{"compound": "GaAs", "space_group": "F-43m, No. 216", "system": "ordered substitutional alloy with C occupying 1/8 of the Ga sites, neutral Ga7CAs8 cell of symmetry F-43m, in tension along [111], other stresses relaxed", "method": "DFT-r2SCAN", "remark": "the structure may change to another form before the highest stress; run without spin, though a magnetic state lies lower at the highest stress", "minimum C–As distance at maximum stress among atoms that are neighbors in the unstrained crystal [Å]": 1.97, "length of the longest original C–As bond at the stress maximum [Å]": 4.02, "minimum Ga–As distance at maximum stress among atoms that are neighbors in the unstrained crystal [Å]": 2.36, "length of the longest original Ga–As bond at the stress maximum [Å]": 2.96}